{"compound": "HNCO-adsorbed α-cristobalite SiO2 (101) surface, 4.9 single silanol groups/nm²", "system": "coverage 0.61 per nm², intact", "method": "r²SCAN+rVV10", "remark": "this method missed its lab check; at best metastable, as a reacted form is lower in r2SCAN+rVV10", "E_ad (negative values indicate attraction to the surface) [eV]": -0.56}
{"compound": "SiH(NMe2)3 adsorbed on β-Si3N4(0001) with 6.0 OH and 6.0 NH per nm²", "system": "coverage 0.67 per nm², intact", "method": "HSE06-D3//r²SCAN+rVV10", "remark": "not checked against measurements; the surface is metastable, as it has a lower form", "E_ad (negative values indicate attraction to the surface) [eV]": -0.97}
{"compound": "EtOH adsorbed on amorphous Al2O3 with 7.2 OH per nm²", "system": "coverage 0.90 per nm², intact", "method": "RPBE-D3//r²SCAN+rVV10", "remark": "not checked against measurements; one small patch, and a learned potential made the glass; the surface is metastable, as it has a lower form", "E_ad (negative values indicate attraction to the surface) [eV]": -0.97}
{"compound": "aniline adsorbed on bare monoclinic HfO2(001)", "system": "coverage 0.95 per nm², intact", "method": "rev-vdW-DF2//r²SCAN+rVV10", "remark": "the surface is metastable, as it has a lower form", "E_ad (negative values indicate attraction to the surface) [eV]": -1.43}
{"compound": "cyclo-C(CHCH3)CHCHCHCH adsorption structure on Ru(10-11)", "method": "r²SCAN+rVV10//rev-vdW-DF2", "remark": "the same calculation in rev-vdW-DF2 missed its lab check", "adsorption energy, with more negative values meaning stronger binding [eV]": -4.48, "ΔE_f [CH4(g)/H2(g) reference] [eV]": 4.86}
{"compound": "WO2Br2 adsorbed on W(110)", "method": "optB88-vdW//rev-vdW-DF2", "remark": "the same calculation in rev-vdW-DF2 missed its lab check; a bond is so stretched that an adsorbate may be little more than its pieces", "adsorption energy, with more negative values meaning stronger binding [eV]": -4.68, "formation energy ΔE_f with respect to solid tungsten and gaseous HBr, H2O and H2 [eV]": -5.91}
{"compound": "SiMe3(NHSiMe3) adsorbed on bare Si(100), with buckled dimers (p(2×2))", "system": "coverage 0.85 per nm², intact", "method": "RPBE-D3//r²SCAN+rVV10", "remark": "the same calculation in r2SCAN+rVV10 missed its lab check; at best metastable, as a reacted form is lower in r2SCAN+rVV10", "E_ad (negative values indicate attraction to the surface) [eV]": -0.81}
{"compound": "BH2Cl adsorbed on the Co(0001) surface", "method": "optB88-vdW//rev-vdW-DF2", "remark": "the same calculation in rev-vdW-DF2 missed its lab check", "adsorption energy, with more negative values meaning stronger binding [eV]": -1.86, "formation energy w.r.t. BH3(g) + HCl(g) + H2(g) [eV]": -2.82}
{"compound": "NH3 adsorbed on Ir(111) precovered with 5.8 NH per nm²", "system": "1.03 nm² cell", "method": "RPBE//rev-vdW-DF2", "remark": "the same calculation in rev-vdW-DF2 missed its lab check on clean surfaces", "adsorption energy, with more negative values meaning stronger binding [eV]": -0.04, "change in adsorption energy relative to the clean surface (positive = weaker binding) [eV]": 0.70}
{"compound": "NH3 on F/Mo(110) at an F precoverage of 7.1 atoms/nm²", "system": "1.12 nm² cell", "method": "optB88-vdW//rev-vdW-DF2", "remark": "the same calculation in rev-vdW-DF2 missed its lab check on clean surfaces", "adsorption energy, with more negative values meaning stronger binding [eV]": -1.12, "change in adsorption energy relative to the clean surface (positive = weaker binding) [eV]": 0.00}
{"compound": "Cr(CO)6 adsorbate on a bare germanium (100) substrate, p(2×2) buckled-dimer surface", "system": "coverage 0.78 per nm², intact", "method": "r²SCAN+rVV10", "remark": "this method missed its lab check", "E_ad (negative values indicate attraction to the surface) [eV]": -0.48}